First-principles data

HSE06 + SOC predicts that YCuSnSe2S (Cmcm) has an intrinsic electron or hole concentration at 900 K of 1.2e+15 cm⁻³. r2SCAN meta-GGA predicts that tetragonal ZnIr4La2As3 (#115) has a maximum zinc nuclear quadrupole resonance (NQR) frequency of 0.119 MHz. r2SCAN with HSE06 band edges predicts that a praseodymium substitutional on cadmium in trigonal Cd7MgO8 (#156) (3d site at (0.5, 0.5, 0.99), at the chemical potential limit giving the lowest defect formation energy) (remark: further charges may be stable; Its formation energy is below zero at every Fermi level, so either the crystal takes up this defect in bulk, or a competing phase that would limit it isn't listed) has a defect formation enthalpy with the Fermi energy at midgap of -1.15 eV. HSE06 + SOC gives hole transport in NaCl-type LuN a thermopower S with 1e+18 carriers/cm³ at 900 K of 264 μV K⁻¹, a thermopower S with 1e+19 carriers/cm³ at 900 K of 427 μV K⁻¹, a thermopower S with 1e+20 carriers/cm³ at 900 K of 247 μV K⁻¹ and a thermopower S with 1e+21 carriers/cm³ at 900 K of 105 μV K⁻¹. r2SCAN + SOC gives hexagonal IrFe3 (#194) an Ir orbital moment for magnetization along the b axis of 0.003 μB and an orbital moment of Ir for c-axis magnetisation of 0.004 μB. r2SCAN meta-GGA gives monoclinic CuLiKF6 (#12) a mh* (∥ b) of 16 mₑ and a hole effective mass at 7° from the normal to the ab plane of 38 mₑ. r2SCAN meta-GGA predicts that Gd2Au2Sn (P4/mbm) has an absolute value of the nuclear quadrupole coupling constant of gold of 185 MHz and a maximum gold nuclear quadrupole resonance (NQR) frequency of 107 MHz. r2SCAN meta-GGA predicts that cubic RuFeCrSi (#216) has a mean local plus induced spin moment per Fe atom of 0.34 μB. r2SCAN + SOC gives orthorhombic IrTi2CaO8 (#65) an orbital moment of Ir for c-axis magnetisation of -0.035 μB and an Ir orbital moment for magnetization along the b axis of -0.017 μB. r2SCAN meta-GGA gives triclinic CdAg2F6 (#2) a principal component of the electric field gradient at the silver site of -18.0 ×10²¹ V/m², an asymmetry parameter η of the Ag EFG tensor of 0.41, a principal component of the electric field gradient at the cadmium site of -5.30 ×10²¹ V/m² and an asymmetry parameter η of the Cd EFG tensor of 0.77. r2SCAN+rVV10 gives orthorhombic CdHg2Te2Se (#36) a single-axis rms displacement u_rms (Hg, 0 K) of 0.050 Å, a single-axis rms displacement u_rms (Cd, 0 K) of 0.050 Å, a single-axis rms displacement u_rms (Te, 0 K) of 0.044 Å and a single-axis rms displacement u_rms (Se, 0 K) of 0.047 Å. r2SCAN+rVV10 predicts that orthorhombic GaCa2SbSe5 (#36) has a root-mean-square displacement of calcium atoms along a at 298 K of 0.103 Å, a root-mean-square displacement of calcium atoms along b at 298 K of 0.141 Å, a r.m.s. amplitude of thermal vibration of Ca along the c-axis at T = 298 K of 0.132 Å, a root-mean-square displacement of gallium atoms along a at 298 K of 0.094 Å, a root-mean-square displacement of gallium atoms along b at 298 K of 0.108 Å and a r.m.s. amplitude of thermal vibration of Ga along the c-axis at T = 298 K of 0.101 Å. r2SCAN+rVV10 with HSE06 band edges gives monolayer SbI3 stacked on monolayer PbFI (remark: this method failed a lab check: barrier for holes) an Ev(bottom layer) - Ev(top layer) of -0.434 eV. r2SCAN+rVV10 gives hexagonal AuRb3Po (#176) an absolute value of the nuclear quadrupole coupling constant of gold of 624 MHz and a maximum gold nuclear quadrupole resonance (NQR) frequency of 312 MHz. r2SCAN+rVV10 gives triclinic C11H20AuClN4O (#2) a principal component of the electric field gradient at the gold site of -100 ×10²¹ V/m², an asymmetry parameter η of the Au EFG tensor of 0.12, an absolute value of the nuclear quadrupole coupling constant of gold of 1324 MHz and a maximum gold nuclear quadrupole resonance (NQR) frequency of 664 MHz. r2SCAN meta-GGA gives rhombohedral Sn4Ti6Gd (#166) an absolute local spin moment on Gd including SOC of 7.12 μB, an absolute local spin moment on Ti including SOC of 0.90 μB and a spin contribution to the total magnetic moment with SOC of 0.52 μB per formula unit. r2SCAN meta-GGA predicts that RuIrO4 (I41md) has an absolute value of the nuclear quadrupole coupling constant of iridium of 381 MHz and a maximum iridium nuclear quadrupole resonance (NQR) frequency of 204 MHz. r2SCAN+rVV10 gives monoclinic RhAuTe4 (#12) a principal component of the electric field gradient at the gold site of -24.4 ×10²¹ V/m², an asymmetry parameter η of the Au EFG tensor of 0.06, an absolute value of the nuclear quadrupole coupling constant of gold of 323 MHz and a maximum gold nuclear quadrupole resonance (NQR) frequency of 162 MHz. r2SCAN+rVV10 gives the Sb(0001)–Sr-terminated SrMoO3(001) interface an interfacial separation of 3.12 Å. r2SCAN meta-GGA gives rhombohedral AgBS2 (#161) (T = 300 K) a 100 × τ_4ph⁻¹/τ_total⁻¹ for heat-carrying modes of 21 and a coherence contribution to lattice thermal conductivity in percent of 37. r2SCAN + SOC predicts that monoclinic FeAgO2 (#15) has a magnetocrystalline anisotropy constant of 0.13 MJ/m³ and a magnetocrystalline anisotropy energy of 0.041 meV per magnetic atom. r2SCAN meta-GGA predicts that tetragonal Ga4IrNi3Ca2 (#115) has an absolute value of the nuclear quadrupole coupling constant of iridium of 307 MHz and a maximum iridium nuclear quadrupole resonance (NQR) frequency of 154 MHz. r2SCAN + SOC predicts that tetragonal Ir9RhCo2 (#123) has a magnetocrystalline anisotropy constant of 0.50 MJ/m³ and a magnetocrystalline anisotropy energy of 0.25 meV per magnetic atom. r2SCAN+rVV10 gives cubic Si(111) on a trigonal La2O3(0001) substrate a work per unit area to separate the interface into two free surfaces of 1.17 J m⁻² and a dipole potential step across the interface of 2.54 eV. r2SCAN meta-GGA predicts that rhombohedral CoLa2Ca (#160) has a Drude plasma frequency of 1.99 eV, a vF,rms of 2.52 ×10⁵ m/s, a ρλ of 35.5 ×10⁻¹⁶ Ω m², an ωp,min of 1.84 eV, a highest plasma frequency ωp in any direction of 2.06 eV and a ρλ along the most favorable axis of 34.9 ×10⁻¹⁶ Ω m². r2SCAN with HSE06 band edges predicts that Nb on Mo's site in Ba2MgMoO6 (Fm-3m) (in the growth that favours it most) has a defect formation enthalpy with the Fermi energy at midgap of 0.23 eV. r2SCAN with HSE06 band edges predicts that a zirconium substitutional on hafnium in rutile HfO2 (under the most favorable growth conditions for the defect) (remark: further charges may be stable) has a defect formation enthalpy with the Fermi energy at midgap of 0.19 eV. HSE06 + SOC predicts that holes in La2O2(O2) (C2/m) has a thermopower S with 1e+18 carriers/cm³ at 900 K of 870 μV K⁻¹, a thermopower S with 1e+19 carriers/cm³ at 900 K of 672 μV K⁻¹, a thermopower S with 1e+20 carriers/cm³ at 900 K of 474 μV K⁻¹ and a thermopower S with 1e+21 carriers/cm³ at 900 K of 277 μV K⁻¹. r2SCAN+rVV10 shifted to the HSE06 gap predicts that triclinic C15H10N4 (#2) has a refractive index at 589 nm of 1.15. r2SCAN+rVV10 with HSE06 band edges gives monolayer BiI3 stacked on monolayer PbI2 an Ec(top layer) - Ec(bottom layer) of -0.431 eV. r2SCAN with HSE06 band edges gives an iron substitutional on titanium in sphene (TiCaSiO5) (#15) (remark: further charges may be stable) a zero-phonon line for hole capture in charge state -1 of 2.39 eV, a lattice reorganization energy λ (h⁺ capture, initial q = -1) of 1.04 eV, an average phonon energy for hole capture in charge state -1 of 81 meV, a lower bound to the Huang-Rhys S factor for hole capture at a centre in charge state -1 of 12.8, a classical hole capture barrier (q = -1) of 0.43 eV and an emission maximum assuming radiative hole capture by a center of charge -1 of 1.34 eV. r2SCAN+rVV10 predicts that a random mixed crystal of Rh0.062Sn0.938S (#62) (remark: The cell didn't keep the structure that is given, since its layers have bonded to each other (one Rh-S contact between them has closed from 3.23 to 2.38 Å), so its values are those of a distorted form) has a V/N of 23.8 A^3/atom.